In3N2P [P3m1, no. 156], +3% uniaxial strain along [11-20] by SevenNet-0 (machine-learned potential) => lowest optical phonon at the zone centre (negative if imaginary) 20.23 cm⁻¹
MgY2O4 [Imma] by PET-OMAD-S (machine-learned potential) => lowest optical phonon at the zone centre (negative if imaginary) 108.8 cm⁻¹, mean lattice thermal conductivity at 300 K 6.096 W/(m K), mean lattice thermal conductivity at 300 K with a single isotope of each element 6.105 W/(m K)
CsPdO6Cl [P312] by HSE06 => lowest optical phonon at the zone centre (negative if imaginary) 50.64 cm⁻¹
GaAuYCd [F-43m, no. 216] by HSE06 => lowest optical phonon at the zone centre (negative if imaginary) 87.04 cm⁻¹
dinickel boride (Ni2B) [I4/mcm, no. 140] by PET-MAD-S 1.6 (machine-learned potential) => lowest optical phonon at the zone centre (negative if imaginary) 127.2 cm⁻¹
PbSiGe6 [I-4, no. 82], +2% biaxial strain in the (001) plane by GFN1-xTB (tight binding) => lowest optical phonon at the zone centre (negative if imaginary) 52.30 cm⁻¹
LaAg5 [F-43m] by PBEsol => lowest optical phonon at the zone centre (negative if imaginary) 56.52 cm⁻¹
alpha-quartz GeO2 [P3121], -1.5% biaxial strain in the (0001) plane by HSE06 => lowest optical phonon at the zone centre (negative if imaginary) 122.8 cm⁻¹
ordered K1.5Na0.5N2Br [Cm, no. 8], on the lattice of K3NaN4Cl2 by PET-MAD-S 1.6 (machine-learned potential) => lowest optical phonon at the zone centre (negative if imaginary) 60.83 cm⁻¹
VTi2Si2Ge [Cmmm, no. 65] by MACE-MPA-0 (machine-learned potential) => lowest optical phonon at the zone centre (negative if imaginary) 18.25 cm⁻¹
Pt2Pd2Mg [Immm] by PET-OMat-S (machine-learned potential) => lowest optical phonon at the zone centre (negative if imaginary) 63.61 cm⁻¹
Ti2Hf2O [P4/mmm, no. 123] by HSEsol => lowest optical phonon at the zone centre (negative if imaginary) 137.8 cm⁻¹
MgHf2Sn [P4/mmm] by PBEsol => lowest optical phonon at the zone centre (negative if imaginary) 122.7 cm⁻¹, resistivity from phonons at 300 K (in the basal plane) 20.23 μΩ cm, resistivity from phonons at 300 K (along c) 46.15 μΩ cm, electron-phonon coupling constant λ 0.528, electrons' mean free path at 300 K 5.069 nm
AlHg2LiSe4 [I-4, no. 82], +3% biaxial strain in the (110) plane, other dimensions held by r2SCAN => lowest optical phonon at the zone centre (negative if imaginary) 27.72 cm⁻¹
In2AgPSe2 [I-4m2, no. 119] by optPBE-vdW => lowest optical phonon at the zone centre (negative if imaginary) 25.89 cm⁻¹
NaIrS2 [R3m] by PBEsol => lowest optical phonon at the zone centre (negative if imaginary) 107.2 cm⁻¹